DFT results

cubic CsMgPO4·6H2O / r2SCAN meta-GGA / mean Cs Bader volume: 40.6 Å3 / mean Mg Bader volume: 4.6 Å3 / mean H Bader volume: 1.6 Å3 / mean P Bader volume: 2.8 Å3 / mean O Bader volume: 17.7 Å3
Cs2MnCl4 (P21/m, No. 11) / r²SCAN+U+rVV10 / total magnetic moment per atom: 0.00 μB/atom
Hf4MoGe3 (I4/mcm) / r2SCAN meta-GGA / smallest germanium–germanium separation d_min: 2.64 angstrom / smallest molybdenum–molybdenum separation d_min: 2.64 angstrom / minimum Mo–Ge interatomic distance: 2.67 angstrom / minimum Hf–Ge interatomic distance: 2.77 angstrom
NaSb(CO3)(SO4) (P21, No. 4) / r2SCAN meta-GGA / calculated VBM–CBM gap: 4.70 eV